Al$_{3}$P$_{2}$As in No. 115
functional: DFT (PBEsol)
remark: doubtful
average high-frequency dielectric constant: 8.739
κ$_{l}$,avg (300 K): 35.62 W/m·K
in-plane (⊥ c) lattice thermal conductivity at 300 K: 41.93 W/m·K
c-axis lattice thermal conductivity at 300 K: 22.99 W/m·K
average κ$_{L}$ at 300 K (isotopically pure): 35.62 W/m·K
directionally averaged long-wavelength refractive index: 2.956

Ba2CaSnSe4 in P2/m
functional: DFT (PBEsol)
average high-frequency dielectric constant: 7.551
directionally averaged long-wavelength refractive index: 2.748

Sr$_{2}$Hf$_{3}$O$_{8}$ in No. 12
functional: r2SCAN meta-GGA
average high-frequency dielectric constant: 3.534
directionally averaged long-wavelength refractive index: 1.880

Si$_{2}$TeS$_{3}$ in No. 5
functional: DFT (PBEsol)
average high-frequency dielectric constant: 6.383
κ$_{l}$,avg (300 K): 5.560 W/m·K
average κ$_{L}$ at 300 K (isotopically pure): 5.676 W/m·K
directionally averaged long-wavelength refractive index: 2.526

CsK3Au2BiSb in Pm
functional: r2SCAN meta-GGA
remark: doubtful
average high-frequency dielectric constant: 7.141
directionally averaged long-wavelength refractive index: 2.672

Sc$_{2}$In$_{2}$AlN$_{5}$ in No. 160, lattice fixed to that of Sc$_{2}$Ga$_{2}$AlN$_{5}$
functional: EV93
average high-frequency dielectric constant: 7.663
directionally averaged long-wavelength refractive index: 2.768
optical anisotropy Δn (n$_{e}$ − n$_{o}$): -0.074

Ga5As4P in Imm2
functional: DFT (PBEsol)
remark: doubtful
average high-frequency dielectric constant: 13.22
directionally averaged long-wavelength refractive index: 3.635

Sc$_{5}$GaN$_{6}$ in No. 8
functional: DFT (PBEsol)
average high-frequency dielectric constant: 6.684
directionally averaged long-wavelength refractive index: 2.585